Computed values

ScHf2B6 (P6/mmm) | mBEEF | formation energy: -0.98 eV per atom
La2LuScO6 (P21/c) | optB86b-vdW (remark: doubtful: it includes the strain energy of another functional's geometry) | formation energy: -3.77 eV per atom
LaAgMg3In2 (P-4m2) | PBEsol | formation energy: -0.26 eV per atom
Na2SnO3 (disodium tin trioxide) (C2/c) | LDA | formation energy: -1.90 eV per atom; vs experimental value: Na2SnO3 (phase not stated): formation enthalpy -276 kcal/mol (298 K)
Al2BP3 (I-4m2) | PET-OMAD-S (machine-learned potential) | formation energy: -0.32 eV per atom
ZrAsP (P4/nmm) | PET-OMat-S (machine-learned potential) | formation energy: -0.92 eV per atom
NbMoGe4 (C2/m) | WC (remark: doubtful: it includes the strain energy of another functional's geometry) | formation energy: -0.30 eV per atom
YRu2In2C (P4/mmm) | r2SCAN+SOC | formation energy: -0.19 eV per atom
K2ScH5 (P4/mmm) | LDA | formation energy: -0.32 eV per atom
Gd2In (P63/mmc) | r2SCAN | formation energy: -0.48 eV per atom
PbTl2Se2O8 (R-3m) | WC | formation energy: -0.67 eV per atom
AlGeSb (P-3m1) | r2SCAN | formation energy: -0.03 eV per atom
CaLa2SiO6 (R-3) | LAK | formation energy: -3.46 eV per atom
RbCl2 (C2/m) | HSE06 | formation energy: -1.40 eV per atom
Pd2NiGe4 (R-3m) | PBEsol | formation energy: -0.29 eV per atom
Ni4ZnAl3 (P4/mmm) | PBEsol | formation energy: -0.57 eV per atom